First-principles data

Crystal & System & Method & Remark & Zr 3d5/2 binding energy (referenced to the vacuum level of the adsorbate-free surface, calibrated to one measured line) [eV] \\
\hline
hydroxylated monoclinic ZrO₂(-111) surface (4.5 bridging OH/nm²) & surface Zr atom (bonded to 6 O, and to O of the adsorbate; 1.5 Å below the adsorbate-free surface's top heavy atom) beside intact adsorbed acetic acid, coverage = 0.75/nm2 & PBEsol ΔSCF on r2SCAN+rVV10 geometries & its lab check passed, but had no case like this; its calibration, in a metal, may not carry over; at best metastable, as a reacted form is lower; a bond of the surface opens; less sure for a transition metal in a compound & 185.89 \\